Simulation summary

Si2GeN4 (P2_1/m, monoclinic), S_N center (site 2 of 4), substituted fraction x = 1/16
functional: TPSS
remark: doubtful
net magnetic moment of the simulation cell (spin only): 1 μ_B

CuPt-type In0.5Ga0.5As, Vac_In^{0} center, calculated in a cell of 28 atoms
functional: LDA
remark: doubtful
net magnetic moment of the simulation cell (spin only): 0.167 μ_B
maximum spin magnetic moment on a single atom: 0.060 μ_B

MgCd2Se3 (P2_1, monoclinic), Sb_Mg center, substituted fraction x = 1/4
functional: PBE
net magnetic moment of the simulation cell (spin only): 0.905 μ_B
maximum spin magnetic moment on a single atom: 0.257 μ_B

CuAu-ordered InAlAs2 (P-4m2), neutral In vacancy, under -2.4% of biaxial strain in the (001) plane, 32-atom cell
functional: PBEsol
remark: doubtful
net magnetic moment of the simulation cell (spin only): 0.333 μ_B
maximum spin magnetic moment on a single atom: 0.022 μ_B